Crystal; Space group; Case; Method; Result
CuI2Br; P21/m; -; PET-MAD-S 1.6 (machine-learned potential); average volume per atom 32.1 A^3/atom
Ga4Al3N3P4; Cm; S substituting for N (next to 4 Al), 1 in 9; PBEsol+D3(BJ); computed occupied-unoccupied gap 0.000 eV